{"compound": "Cu5Au4Ni (110) surface", "space_group": "No. 123", "system": "4.1 Å slab", "method": "r2SCAN+rVV10", "surface energy [J/m2]": 1.70}
{"compound": "Cd5S3SeTe (100) surface", "space_group": "No. 44", "system": "4.3 Å slab", "method": "hybrid DFT (HSE06)", "ionization energy [eV]": 5.74}